Calculated properties

[GGA-PBEsol] Fe4Ni (space group I4/m), (110) surface, 8.9 Å film: work function Φ = 4.16 eV
[GGA-PBE] intermetallic IrCo, slab model of the (001) surface, about 9 Å thick ({311} on the underlying cubic axes): work function Φ = 5.13 eV
[DFT-LDA] tantalum niobium nitride TaNbN2 (space group P-6m2), (11-20) facet, 8.9 Å film: work function Φ = 4.29 eV
[r2SCAN meta-GGA] NbWTe3S, freestanding sheet: work function Φ = 5.13 eV